SnNi2Y2 (Immm, orthorhombic); PBEsol+SOC; ρ (I ∥ a) at 300 K 29 micro-ohm cm; b-axis resistivity at 300 K 50 micro-ohm cm; c-axis resistivity at 300 K 33 micro-ohm cm
PtCa2Ge3 (P6/mmm, hexagonal); r²SCAN; ρ (I ∥ a) at 300 K 36 micro-ohm cm; c-axis resistivity at 300 K 29 micro-ohm cm